DFT results

Formula, Case, Method, Remark, Result
GaN, "complex formed by a substitutional indium impurity at the gallium site and a substitutional boron impurity at the gallium site, charge +1, spin 1/2, about C1 symmetry, nucleus: N with 3 Ga at 1.93 Å, with the most spin", DFT-HSE06, -, ¹⁴N principal hyperfine coupling constant (smallest in magnitude) -5.98 MHz; ¹⁴N principal hyperfine coupling constant (middle by magnitude) -6.00 MHz; largest-magnitude principal component of the nitrogen-14 hyperfine interaction 107 MHz; core-polarization contribution to the ¹⁴N isotropic hyperfine coupling constant -38.1 MHz
"WSi2(112) surface reaction WO2Cl2* → WOCl2* + O* (tetragonal structure, Si-terminated slab, 12.1 at./nm² of preadsorbed O)", 1.24 nm² of surface per periodic cell, harmonic transition-state theory on r²SCAN+rVV10//rev-vdW-DF2, "the same calculation in rev-vdW-DF2 missed its lab check on clean surfaces' barriers; the barrier may be far too high, as the path may not begin at the reactant's lowest pose; the surface itself rearranges; the layer rearranges into a higher form than its reference, and a lower one may exist; may include a further rebuilding of the surface; only an estimate, as no saddle converged; may be too fast, as any rise to the separated fragments isn't counted", "log10 of the reactive sticking coefficient at 300 °C, neglecting site blocking by the layer 0.0"
one He atom on isolated single-sheet h-BN with a divacancy defect, -, transition-state theory on rev-vdW-DF2 on r²SCAN+rVV10 geometries, "not checked against measurements; rough, by a factor of ten or more; no tunnelling", log10 of the permeation rate per pore in s⁻¹ from the gas at 1 bar and 25 °C -29.4; log10 of the permeation rate per pore in s⁻¹ from the gas at 1 bar and 400 °C -9.2
atomic Al on Al-precovered Rh(111) (11.4 Al/nm²), 1.57 nm² of surface per periodic cell, RPBE//rev-vdW-DF2, the same calculation in rev-vdW-DF2 missed its lab check on clean surfaces; the surface itself rearranges; the layer has a lower arrangement that the search missed; the search may have missed a lower arrangement of the layer; the clean surface's cell may differ in width, coverage-induced change in adsorption energy from the clean surface (positive if weaker) -0.11 eV
amorphous In-Ga oxide (In:Ga = 1:2), "Ga atom (bonded to 5 O at 1.89 to 2.05 Å), defect-free, quenched sample 5", HSE06 on r²SCAN geometries, "such values missed their lab check; a learned potential made the glass; the sign means little, as η is near 1", ⁷¹Ga quadrupolar coupling constant C_Q -19.5 MHz
amorphous In-Ga-Zn oxide (In:Ga:Zn = 2:3:1), "In atom (neighbours O at 2.07, 2.09 and 2.12 Å; nearest metal Ga at 3.09 Å; 2.63 Å from the defect) with the most spin in its sphere at an O vacancy holding one H (charge 0; as H on metal; the missing O was bonded to 1 In and 2 Ga; nearest metals Ga at 1.8 Å, Ga at 2.0 Å, In at 2.5 Å, In at 2.6 Å and Ga at 3.5 Å)", DFT-r2SCAN, not checked against measurements; a learned potential made the glass; it may ionize in a larger cell; this method's Ga and In couplings were 30 to 70% too small in two measured radicals; the isotropic part lacks core polarization; this form is never the stable one in HSE06, A_iso(¹¹⁵In) 4943 MHz; smallest-magnitude principal value of the ¹¹⁵In hyperfine tensor 4893 MHz; principal ¹¹⁵In hyperfine coupling constant of intermediate magnitude 4894 MHz; principal ¹¹⁵In hyperfine coupling constant of greatest magnitude 5044 MHz
bare anatase-phase TiO2 (101) substrate, "O atom (bonded to N) of intact adsorbed N2O, surface coverage 0.86 nm⁻²", r²SCAN ΔSCF on r²SCAN+rVV10 geometries, -, initial-state contribution to the O 1s core-level shift relative to the substrate peak 2.94 eV
a-GaZnO (Ga:Zn = 1:2), "O atom (bonded to 4 Zn; 2.92 Å from the defect) at an O vacancy holding one H (charge -1; as H on metal; the missing O was bonded to 1 Ga and 3 Zn; nearest metals Zn at 1.7 Å, Ga at 1.9 Å, Zn at 1.9 Å, Zn at 2.0 Å and Zn at 3.5 Å)", HSE06 on r²SCAN geometries, "such values missed their lab check; a learned potential made the glass; it may ionize in a larger cell; metals trap two of the electrons, and in HSE06 such forms are almost never as stable as charge +1", C_Q(¹⁷O) -1.97 MHz